Calculated properties

formula & system & functional & shortest N_ads–Pt_surf bond distance [Å] \\
\hline
NO(ads) on clean Pt(111) & coverage 0.94 per nm², intact & RPBE & 2.09 \\